Computed values

r2SCAN+rVV10 predicts that a free-standing (001) slab of monoclinic (P21/c) HfO₂ with 6 cation layers (26 Å² surface cell, 2 H₂O added to each of the top and bottom faces) (remark: not checked against measurements; sensitive to the arrangement of H; the k-mesh can miss a band edge) has an ionisation potential averaged over the two faces of 6.34 eV, a mean electron affinity of the two faces of 1.69 eV and a calculated electronic band gap (counting any surface states) of 4.65 eV.
HSE06 on r2SCAN+rVV10 geometries gives a Pca2_1 ZrO₂ (011) slab in vacuum (8 cation layers) (polar axis along c, under +1.5% biaxial strain, clean surfaces labeled by the as-cut polarization) (remark: not checked against measurements; the film left that phase as it relaxed, and what it became depends on the search; the k-mesh can miss a band edge) an IE (positive polar face) of 6.99 eV, an E_vac − E_VBM at the negative polar surface of 6.98 eV, an electron affinity χ of the positively poled surface of 1.67 eV, an electron affinity (EA) on the face with negative polarisation charge of 1.66 eV and a calculated electronic band gap (counting any surface states) of 5.31 eV.
one-shot HSE06 on r2SCAN+rVV10 orbitals and geometries gives a free-standing (001) film of 5 cation layers cut from tetragonal (P42/nmc) Hf0.5Zr0.5O2 (indexed on a 3.6 × 3.6 × 5.2 Å cell, Hf and Zr in alternate planes, bare) (remark: this method missed its lab check; the k-mesh can miss a band edge) a depth of the bulk valence band maximum below the average of the two surface vacuum levels of 8.91 eV.